First-principles data

ordered PbSe0.5Te0.5, 2D form, using the Sn2SeTe cell parameters by GGA-PBEsol → electron effective mass m* 0.18 m0
Na3VTe4 (I-43m, cubic) by r²SCAN → bulk modulus K 19 GPa